{"compound": "strontium tin oxide", "space_group": "Imma, #74", "system": "+2% biaxial strain in the (100) plane", "method": "mBJ", "remark": "doubtful", "hole eff. mass (directional harmonic avg.) [m_e]": 1.661}